hexagonal Co₃HfB₂ (space group P6/mmm) | DFT (r2SCAN) | stiffness coefficient c11: 511 GPa | stiffness coefficient c12: 122 GPa | stiffness coefficient c13: 178 GPa | stiffness coefficient c33: 480 GPa | stiffness coefficient c44: 176 GPa
tetragonal InAgSc₂ (space group P4/mmm) | DFT (r2SCAN) | stiffness coefficient c11: 145 GPa | stiffness coefficient c12: 26.0 GPa | stiffness coefficient c13: 70.8 GPa | stiffness coefficient c33: 99.3 GPa | stiffness coefficient c44: 59.6 GPa | stiffness coefficient c66: 17.9 GPa
monoclinic C₂₀H₂₈MgNa₂O₂₆ (space group C2/m) | r2SCAN+rVV10 | stiffness coefficient c11: 20.2 GPa | stiffness coefficient c12: 9.6 GPa | stiffness coefficient c13: 13.5 GPa | stiffness coefficient c22: 99.8 GPa | stiffness coefficient c23: 22.3 GPa | stiffness coefficient c33: 42.4 GPa
monoclinic Ag₃Pt₂La₂ (space group C2/m) | DFT (r2SCAN) | bulk modulus K: 91 GPa
tetragonal Zn₉Pd₂Ba (space group I4₁/amd) | DFT (r2SCAN) | free-carrier plasma frequency: 3.51 eV | r.m.s. Fermi speed: 3.81 ×10⁵ m/s | ρ_0λ product: 17.1 ×10⁻¹⁶ Ω m² | lowest plasma frequency ω_p: 3.44 eV | highest plasma frequency ω_p in any direction: 3.67 eV | product of resistivity and electron mean free path along the most favourable axis: 15.4 ×10⁻¹⁶ Ω m²
monoclinic Cr₂Ca₂N₃ (space group C2/m) | DFT (r2SCAN) | bulk modulus K: 115 GPa
triclinic C₁₆H₂₄N₆O₈ (space group P-1) | r2SCAN+rVV10 | ΔE_f: -0.42 eV/atom
tetragonal Ti₃ZrSr₄O₁₂ (space group P4/mmm) | DFT (r2SCAN) | m_e*: 0.71 mₑ
monoclinic Ir₇V₃ (space group C2/m) | DFT (r2SCAN) | interband contribution to ε_2 at 3 eV: 31 | interband contribution to ε_2 at 5 eV: 9.9
K3SnSe3 (space group P21/c) | r2SCAN+rVV10 | m_e* (9° from a*): 0.91 mₑ | m_e*[010]: 1.1 mₑ | conduction-band effective mass at 9° from the c axis: 3.7 mₑ
monoclinic RhCoRbCl₆ (space group C2) | r2SCAN+U+rVV10 shifted to the HSE06 gap | refractive index n (λ → ∞): 1.84 | electronic part of the relative permittivity (ε_el): 3.40 | refractive index n (λ = 589 nm): 1.90 | static electronic birefringence: 0.053 | optical anisotropy Δn (589 nm): 0.068 | Abbe's number: 20
orthorhombic BiAu₂Pd (space group Pmmn) | DFT (r2SCAN) | ρ × λ (worst axis): 22.2 ×10⁻¹⁶ Ω m²